First-principles data

1. interstitial O near the interface of Al2O3 on Ga-terminated GaAs(001), 8.1 Å into the GaAs from interface 2, the lower cation-terminated (001) face of GaAs against Al2O3, bonded to 1 As + 1 Ga at charge 0, bonded to 4 Ga at charge -2: HISS (remark: one site in one model; the same calculation in HSE06 missed its lab check) (0/-2) charge transition level above the VBM of GaAs 1.51 eV
2. OH- and H-covered GaAs(110), each outermost Ga bearing one OH and each outermost As one H, reaction O-H* + AlMe3 → O-AlMe2* + CH4 (first ligand exchange), 1.35 nm² simulation cell: transition-state theory on r²SCAN+rVV10 (remark: this method missed its lab check on barriers) common logarithm of the barrier-crossing frequency per free site, in s⁻¹, from the gas at 1 Torr and 400 °C 4.7, log₁₀ of the first-order rate constant for reaction from the adsorbed state, in s⁻¹, at 100 °C 3.9, log₁₀ of the first-order rate constant for reaction from the adsorbed state, in s⁻¹, at 200 °C 5.8, log₁₀ of the first-order rate constant for reaction from the adsorbed state, in s⁻¹, at 300 °C 7.1, log₁₀ of the first-order rate constant for reaction from the adsorbed state, in s⁻¹, at 400 °C 8.0
3. hydroxylated hexagonal La<sub>2</sub>O<sub>3</sub>(0001) at a coverage of 10.0 OH per nm², reaction O-Ta(NMe2)4* + H2O → O-Ta(NMe2)3(OH)* + HNMe2 (co-reactant's ligand exchange; following O-H* + Ta(NMe2)5 → O-Ta(NMe2)4* + HNMe2; the grafted Ta is bonded to one O of the surface), 1.20 nm² simulation cell: transition-state theory on rev-vdW-DF2//r²SCAN+rVV10 (remark: r2SCAN+rVV10 missed its lab check on barriers; a higher saddle may lie on the way; the barrier may be largely the molecule's release from another site) common logarithm of the barrier-crossing frequency per free site, in s⁻¹, from the gas at 1 Torr and 100 °C 1.4, common logarithm of the barrier-crossing frequency per free site, in s⁻¹, from the gas at 1 Torr and 200 °C 1.6, common logarithm of the barrier-crossing frequency per free site, in s⁻¹, from the gas at 1 Torr and 300 °C 1.7, common logarithm of the barrier-crossing frequency per free site, in s⁻¹, from the gas at 1 Torr and 400 °C 1.8, log₁₀ of the first-order rate constant for reaction from the adsorbed state, in s⁻¹, at 100 °C 2.0, log₁₀ of the first-order rate constant for reaction from the adsorbed state, in s⁻¹, at 200 °C 4.3
4. PH<sub>3</sub> adsorbed on the clean Re(0001) surface, 0.95 intact molecules per nm²: RPBE (remark: at best metastable, as a reacted form is lower in r2SCAN+rVV10) minimum P-Re distance between adsorbate P and surface Re 2.42 Å
5. amorphous Si<sub>2</sub>N<sub>2</sub>O terminated with 1.7 NH<sub>2</sub>, 3.4 OH and 3.4 NH groups per nm², etch step (*N)(*O)2Si(NH2) + HF(g) + NH3(g) → (*O)2SiF(NH2) + *NH + NH3(g) (HF breaking the Si-N back bond, with NH3 as the proton's relay), attack on the 1.72 Å bond of the Si with pre-reaction bonds to O (1.63, 1.64 Å) and N (1.71, 1.72 Å), in a cell of 1.18 nm²: RPBE//r²SCAN+rVV10 (remark: not checked against measurements; one patch of a glass that a learned potential made; one site of one small amorphous model; the surface is metastable, as it has a lower form) E(separated products) − E(separated reactants) at the best site found -0.09 eV
6. reaction HfH(NH2)CpCl2* → Hf(NH2)CpCl2* + H* on Hf/N-terminated HfN(100): RPBE//rev-vdW-DF2 forward barrier E<sub>a</sub>,fwd, referenced to the adsorbed reactant 0.98 eV
7. TiN (space group Fm-3m), H atom adsorption on the (100) surface, surface: vicinal (501), unreconstructed, step direction: [010], terrace width: 10.5 Å, coverage: 1 H per 8.4 Å of step, site: terrace center, Ti neighbors: 1 (terrace): DFT (PBEsol) (remark: converged only to about 0.04 eV) ΔΦ relative to the clean surface 0.62 eV
8. amorphous In-Ga-Zn oxide (In:Ga:Zn = 2:1:1), Ga atom (bonded to 4 O; to 5 O without the defect; 2.21 Å from the defect) at an O vacancy (charge +2; the missing O was bonded to 1 In and 2 Ga; nearest metals Ga at 1.7 Å, Ga at 2.2 Å, In at 2.3 Å, Zn at 3.1 Å and In at 3.3 Å): HSE06 on r²SCAN geometries (remark: such values missed their lab check; a learned potential made the glass; includes a lasting rearrangement of the glass; the sign means little, as η is near 1) ⁷¹Ga C_Q -14.3 MHz
9. HfO<sub>2</sub>:In (Pca2₁, 6.25% cation-site substitution, 1.56% of O sites vacant for charge balance), ε = -2% (biaxial), (111) film, Hf<sub>30</sub>In<sub>2</sub>O<sub>63</sub> SQS supercell, uniform P reversal, oxygen moving across the cation planes via a Pbcm structure: DFT-LDA (remark: not checked against measurements) ΔE<sub>sw</sub> (switching barrier) 156.2 meV per formula unit, ΔE between final and initial polarization states, E<sub>final</sub> − E<sub>initial</sub>, with dopants kept on their original sites 9.8 meV per formula unit, P<sub>s</sub> along c (ΔP/2) 66.7 μC cm⁻²
10. monoclinic HfO<sub>2</sub>(-111) hydroxylated to 2.3 bridged and 2.3 terminal OH groups/nm², surface O atom (bonded to 3 Hf, and to Ni of the adsorbate; 1.2 Å below the adsorbate-free surface's top heavy atom) beside the adsorbed product of the step Ni(CO)4 → Ni(CO)3* + CO, θ = 0.76 nm⁻²: r²SCAN on r²SCAN+rVV10 geometries (remark: the product may have lower forms) Bader effective charge of oxygen in the ground state -1.31 e, QTAIM charge of O in the presence of the core hole, including the hole's charge -0.82 e
11. 3C-SiC (space group F-43m), In on C's site, charge +1, 2 unpaired electrons, no free-carrier scattering, 1e20 defects/cm³, 300 K, relaxation-time approximation: PBEsol (partly with r²SCAN force constants) + T-matrix and Boltzmann transport (remark: the same calculation in r2SCAN missed its lab check on dopants that give free carriers; the defect's scattering is probably a little low; leaves out scattering by the defect's spin or reorientation; may not be converged in the phonon mesh; rough, as its electronic state depends on the k-points) phonon frequency at 50% thermal conductivity accumulation 3.6 THz, mean free path below which phonons carry 50% of the heat 240 nm
12. wet-etch step in which HF and H<sub>3</sub>O⁺ in water jointly break the Hf-O bond of the HfO<sub>2</sub> cluster model HfF<sub>3</sub>-OHf(OH)<sub>3</sub>, 3 more waters included explicitly, 1 mol dm⁻³ etchant with its components already associated, metal first takes up the new ligand: ωB97M-V/SMD//B3LYP-D4 (remark: this method missed its lab check; includes the metal's uptake of water; the metal may hold too few waters; forms with a further bridge, which can be much lower, were left out) electronic energy of the first saddle point (Hf–F bond formation) measured from the separated reactants -222.1 kJ/mol, INT electronic energy vs. separated reactants (non-water ligand added to metal, target bond unbroken) -293.8 kJ/mol, second-step (Hf–O bond scission) transition-state electronic energy relative to the reactants at infinite separation -246.2 kJ/mol, electronic energy of the post-reaction complex with respect to the separated reactants -270.0 kJ/mol
13. Si<sub>4</sub>O<sub>5</sub>N<sub>2</sub> layer on the (001) surface of silicon, Si atom (bonded to 2 O at 1.62 to 1.66 Å and 1 N at 1.73 Å; 1.4 Å from the defect's centre; 4.9 Å into the amorphous Si4O5N2 from the other interface) at an O vacancy (charge 0; 4.7 Å into the amorphous Si4O5N2 from the interface) in a stack: HSE06 ΔSCF (remark: atoms' shifts narrowly missed their lab check; one small model of the interface; the frozen core made Si's shifts 12% too large in test molecules; includes this model's interface dipole) Si 2p core-level shift relative to the mean binding energy inside defect-free Si 3.27 eV
14. pseudomorphic Si0.5Ge0.5 on Si(001), Ge atom (bonded to 2 Ge at 2.45 to 2.46 Å and 1 Si at 2.52 Å; 2.1 Å from the defect's centre; 6.3 Å into the Si0.5Ge0.5 from the interface) at a Ge vacancy (charge 0; 7.8 Å into the Si0.5Ge0.5 from the interface) in a stack: PBEsol ΔSCF on HSE06 geometries (remark: atoms' shifts narrowly missed their lab check; one small model of the interface) defect-induced shift in the Ge 2p binding energy of the same atom -0.20 eV, Ge 2p ΔBE, initial-state part (with defect minus without, same atom) 0.06 eV, final-state component of the Ge 2p CLS vs. the same atom in the defect-free cell -0.26 eV
15. the aqueous equilibrium [Ru(C2H3N3)2(H2O)4]³⁺ ⇌ [Ru(C2H3N3)2(OH)(H2O)3]²⁺ + H⁺, ligand, in any protonation state: 1,2,4-triazole: ωB97M-V/C-PCM//B3LYP-D4 with no outer waters and a literature proton hydration energy (remark: the same calculation in ωB97M-V/SMD missed its lab check) dissociation constant (pKa, 25 °C) -10.4
16. Al diffusion along the Σ3 (110) twist grain boundary in bcc Mo: r2SCAN meta-GGA (remark: this method missed its lab check) diffusion activation energy along [1-12], including any defect formation 3.80 eV, diffusion activation energy along [1-1-1], including any defect formation 3.54 eV, activation energy difference relative to bulk diffusion, along the easiest direction -0.91 eV, effective boundary activation energy with segregation, Q<sub>gb</sub> + E<sub>seg</sub>, minus the bulk activation energy (lowest-Q direction) -0.88 eV
17. hydroxylated α-cristobalite SiO<sub>2</sub>(101) (single silanols, 4.9 OH/nm²), O atom (in C3H7O2V; bonded to C and V; accepting an H bond from O) of the adsorbed product of the step O-VO(OiPr)2* + H → O-VO(OiPr)* + iPrOH (earlier: VO(OiPr)3 binds at O-H and loses OiPr as iPrOH), θ = 0.61 nm⁻²: r²SCAN on r²SCAN+rVV10 geometries (remark: the product may have lower forms) Bader effective charge of oxygen in the ground state -1.17 e, QTAIM charge of O in the presence of the core hole, including the hole's charge -0.71 e, Bader electrons gained by the adsorbate upon core-hole creation (overestimates the charge transfer) 0.21
18. one adsorbed Ir atom on a (111)-oriented Au substrate compressed by 1.5% along both in-plane directions: DFT (PBEsol) (remark: the same calculation in r2SCAN+rVV10 missed its lab check on metal adatoms; functionals disagree on its spin) E<sub>b</sub> of the adatom relative to the free atom (negative = bound) -4.275 eV
19. 3/4-ML F-covered AlN(0001) (ML = one F per top Al), ligand transfer F* + Hacac → acac* + HF, which hands acac to a top Al atom (originally bonded to 3 N and 3 F), in-plane supercell area: 1.33 nm2: HSE06-D3(BJ)//r²SCAN+rVV10 (remark: r2SCAN+rVV10 missed its lab check on barriers; a bond has opened before the start, over an unknown barrier; the barrier may be largely the molecule's release from another site; the polar slab has an unscreened field) ΔE‡ relative to the adsorbed state 0.50 eV, transition state energy with respect to the separated reactants -3.30 eV, barrier for the reverse step, starting from the adsorbed products 0.44 eV
20. GaAl<sub>3</sub>P<sub>4</sub> (space group P-43m), Ag-for-Al substitution (Ag<sub>Al</sub>), alloy with ordered site occupancies: DD-RSH-CAM (remark: less sure for a partly filled d or f shell) (0/1+) thermodynamic transition level above the valence band edge 0.32 eV, (0/1+) thermodynamic transition level below the conduction band edge 2.14 eV, (1-/0) thermodynamic transition level above the valence band edge 0.91 eV, (1-/0) thermodynamic transition level below the conduction band edge 1.56 eV, (2-/1-) thermodynamic transition level above the valence band edge 1.28 eV, (2-/1-) thermodynamic transition level below the conduction band edge 1.18 eV
21. HfZrO4 (space group Pc), C on O's site next to Y on Zr's site, polar orthorhombic phase, Hf and Zr in alternate (001) planes, charge -1, on the O site with 2 Hf at 2.13 to 2.25 Å and 2 Zr at 2.13 to 2.26 Å, atom: Y with 7 O at 2.21 to 2.92 Å and 1 C at 2.45 Å, part of the defect: PBEsol ΔSCF on r²SCAN geometries (remark: such values missed their lab check, which had only other elements) ΔE<sub>B</sub>(Y 3d) relative to Y_Hf (q = -1) 0.10 eV
22. polar orthorhombic (Pca21) Hf0.5Zr0.5O2 with Ba on 3.12% of the cation sites and compensating vacancies on 1.56% of the O sites, (001) film at +1% biaxial strain, one quasi-random Zr16Hf15BaO63 cell, uniform polarization reversal with oxygen crossing the cation planes, through Pbcm: DFT-LDA (remark: not checked against measurements) ΔE<sub>sw</sub> (switching barrier) 143.1 meV per formula unit, ΔE between final and initial polarization states, E<sub>final</sub> − E<sub>initial</sub>, with dopants kept on their original sites 0.5 meV per formula unit, P<sub>s</sub> along c (ΔP/2) 64.5 μC cm⁻²
23. aqueous-phase rupture of the Ti–N linkage in TiF<sub>3</sub>-NH<sub>2</sub>, a molecular model of surface-oxidised titanium nitride, by water alone, pure-water hydrolysis, 3 explicit water molecules added: PBE0-D3(BJ)/SMD//B3LYP-D4 (remark: this method missed its lab check; includes the metal's uptake of water; the metal may hold too few waters) Gibbs free energy of the reactant complex relative to the separated reactants at 25 °C -96.0 kJ/mol, Gibbs energy of activation Δ‡G from separated reactants (titanium–nitrogen bond cleavage, T = 25 °C) -50.2 kJ/mol, G<sub>rel</sub> of the product complex (25 °C, reference: infinitely separated reactants) -103.0 kJ/mol
24. first transition state in the aqueous cleavage of the Sc-O bond of Sc(OH)2(H2O)-OSi(OH)3 (a cluster model of a silicate of Sc) by H3PO4, 3 further explicit waters, etchant at 1 mol/L, a path on which the metal first binds the new group; at this point: Sc-O forms: ωB97M-V/SMD//B3LYP-D4 Wiberg bond index (WBI) for the Sc-O bond to the departing group 0.79, IAO partial charge of the central Sc 1.42 e, IAO-derived partial atomic charge on the O being displaced -0.96 e, Wiberg bond order of the Sc–O bond being formed 0.12